Calculations on the reaction Ru(CH3)Cp(CO)2(g) + 2 HCHO(g) → Ru(s) + 3 C2H2(g) + 4 CO(g) + 3 H2(g) with ωB97M(2) with measured sublimation enthalpies (remark: the same calculation in ωB97M-V missed its lab check) yield a ΔH_rxn(298 K) of 7.46 eV.